First-principles data

HfCo2 (space group Fd-3m, cubic) / DFT-r2SCAN / density of states within about 0.2 eV of the Fermi level 0.485 states/eV per atom / spin polarisation near the Fermi level -1.16 % / largest spin moment on one atom 1.342 μB
TaNbZr2Si4 (space group Pmmm, orthorhombic), under 2.5 GPa pressure / RPBE / density of states within about 0.2 eV of the Fermi level 0.452 states/eV per atom
TiReS4 (space group P-6m2), at 2 GPa / DFT (LDA) / density of states within about 0.2 eV of the Fermi level 0.738 states/eV per atom / largest spin moment on one atom 0.002 μB
Zr6FeTe2 (space group P-62m, hexagonal) / LAK / density of states within about 0.2 eV of the Fermi level 0.743 states/eV per atom
In7P (space group P-6m2, hexagonal) / DFT-PBEsol (remark: doubtful) / density of states within about 0.2 eV of the Fermi level 0.501 states/eV per atom
Cu2Cr2PAs (space group P4mm, tetragonal), +5.4% shear, axes [110] and [001] / DFT (LDA) / density of states within about 0.2 eV of the Fermi level 0.485 states/eV per atom / spin polarisation near the Fermi level 1.86 % / largest spin moment on one atom 2.821 μB
Sr2ZrRuO6 (space group I4/m, tetragonal), +1.2% uniaxial strain parallel to [100] / rev-vdW-DF2 / density of states within about 0.2 eV of the Fermi level 0.270 states/eV per atom / spin polarisation near the Fermi level -92.54 % / largest spin moment on one atom 1.408 μB
ZrNiAl-type LaPdSn / DFT (LDA) / density of states within about 0.2 eV of the Fermi level 0.294 states/eV per atom
WMo (space group Cmmm, orthorhombic), +1.5% (010) biaxial strain, out-of-plane dimension fixed / DFT-PBE / density of states within about 0.2 eV of the Fermi level 0.549 states/eV per atom / mean Fermi velocity 7.425 10⁵ m/s / mean in-plane stress, positive in tension 9.025 GPa
FePd3 (space group Pmmm), on the lattice of FeCo3 / DFT (LDA) / density of states within about 0.2 eV of the Fermi level 1.020 states/eV per atom / mean Fermi velocity 3.694 10⁵ m/s / spin polarisation near the Fermi level 24.15 % / largest spin moment on one atom 2.210 μB [measured: unstrained FePd3 (phase not stated): ordered moment = 3 μB (for Fe)]
NbTa5IrPt (space group Pmm2, orthorhombic), -1% isotropic strain within the (100) plane / DFT-PBE / density of states within about 0.2 eV of the Fermi level 0.716 states/eV per atom / energy relative to the unstrained cell 5.742 meV/atom / mean in-plane stress, positive in tension -5.321 GPa
Ta2Nb3N5 (space group C2/m, monoclinic), under 12 GPa pressure / DFT-r2SCAN / density of states within about 0.2 eV of the Fermi level 0.331 states/eV per atom